First-principles data

According to r2SCAN, Al2SeTe [#160] has a hole effective mass mh* harmonically averaged over directions of 0.378 m₀.
At the LDA level, cesium iodide [#225] shows a hole effective mass mh* harmonically averaged over directions of 1.092 m₀.
According to PBE, LaNaO6Sn2 [#25] (remark: doubtful) has a hole effective mass mh* harmonically averaged over directions of 2.005 m₀.
According to GFN1-xTB (tight binding), pseudobrookite magnesium dititanate (-1% (100) biaxial strain) has a hole effective mass mh* harmonically averaged over directions of 0.772 m₀, a ΔE vs. the undeformed cell of 1.095 meV/atom and a half-trace of the in-plane stress tensor (compression negative) of -1.784 GPa.
At the LDA level, Br2ClCsPb [#123] shows a hole effective mass mh* harmonically averaged over directions of 0.122 m₀.
According to r2SCAN, AlN4Sc2Y [#67] has a hole effective mass mh* harmonically averaged over directions of 0.390 m₀ and an E − E(I4/mmm ordering) of 33.22 meV/atom.
At the PBEsol level, CuPt-ordered GaInP2 [#160] (+1.5% equibiaxial strain in (0001), other strain components zero) shows a hole effective mass mh* harmonically averaged over directions of 0.115 m₀.
At the vdW-DF level, layered Li2MnO3 [C2/m] (-1.5% biaxial strain in the (001) plane) (remark: doubtful) shows a hole effective mass mh* harmonically averaged over directions of 3.734 m₀.
At the r2SCAN level, AlGaIn4P6 [#8] shows a hole effective mass mh* harmonically averaged over directions of 0.221 m₀.
According to r2SCAN, Li7NbO6 [#146] has a hole effective mass mh* harmonically averaged over directions of 1.249 m₀.
At the PBEsol level, ferroelectric lithium niobate [#161] (-1% uniaxial strain parallel to [11-20]) shows a hole effective mass mh* harmonically averaged over directions of 1.828 m₀, a ΔE vs. the undeformed cell of 0.597 meV/atom and a uniaxial normal stress (compression negative) of -1.686 GPa.
At the PBE+D3(BJ) level, GeO8Si2Sn [#5] (-0.8% uniaxial strain parallel to [100]) shows a hole effective mass mh* harmonically averaged over directions of 2.775 m₀.
According to PBE, HfSnO4 [I-4] (remark: doubtful) has a hole effective mass mh* harmonically averaged over directions of 4.707 m₀.
According to LDA, Au2GeS3 [#43] has a hole effective mass mh* harmonically averaged over directions of 0.850 m₀.
At the PBEsol level, Al3GaN4 [#12] (+2% (001) biaxial strain) shows a hole effective mass mh* harmonically averaged over directions of 0.480 m₀, a ΔE vs. the undeformed cell of 9.585 meV/atom and a half-trace of the in-plane stress tensor (compression negative) of 7.493 GPa.
At the PBE level, BiCs [#14] shows a hole effective mass mh* harmonically averaged over directions of 0.525 m₀.